Computed values

When NiZr6Te2 (P-62m, No. 189) is calculated with DFT (r2SCAN), the E_f is -0.66 eV atom⁻¹.
When Ga4AgIrSc2 (Amm2, No. 38) is calculated with DFT (r2SCAN), the E_f is -0.61 eV atom⁻¹.
We ran DFT (r2SCAN) on MoSb2 (C2/m, No. 12) and found that its E_f is 0.01 eV atom⁻¹.
When Ir6InB5 (C2/m) is calculated with DFT (r2SCAN), the E_f is -0.19 eV atom⁻¹.
We ran r2SCAN+rVV10 on ReF6 (Pnma) and found that its E_f is -2.36 eV atom⁻¹.
We ran DFT (r2SCAN) on ZnY3N (Pm-3m, No. 221) and found that its E_f is -0.92 eV atom⁻¹.
We ran DFT (r2SCAN) on aluminum niobate (AlNbO4) (Pnc2, No. 30) and found that its E_f is -3.05 eV atom⁻¹.
When RhNiMnGe (I-4m2, No. 119) is calculated with DFT (r2SCAN), the E_f is -0.41 eV atom⁻¹.